compound & space group & system & method & long-wave refractive index by independent particles & long-wave birefringence by independent particles \\
\hline
ScAs2P3 & P21/m & gap: G0W0, wavelength: 1064, thickness: 500 & r2SCAN with independent particles and G0W0's gap, at long wavelengths & 3.85 & 0.349 \\
rhombohedral potassium sodium copper arsenide (K$_{2}$NaCu$_{3}$As$_{2}$) & R3m, rhombohedral & gap: HSE06, wavelength: 589, thickness: 500 & r2SCAN with independent particles and HSE06's gap, at long wavelengths & 2.81 & 0.262 \\
monoclinic NbOBrCl & C2, monoclinic & gap: HSE06, wavelength: 589, thickness: 500 & r2SCAN+rVV10 with independent particles and HSE06's gap, at long wavelengths & 2.33 & 0.462 \\
monoclinic Li$_{11}$Si$_{6}$As$_{5}$Te$_{22}$ & C2, monoclinic & gap: HSE06, wavelength: 589, thickness: 30 & r2SCAN+rVV10 with independent particles and HSE06's gap, at long wavelengths & 3.60 & 0.259 \\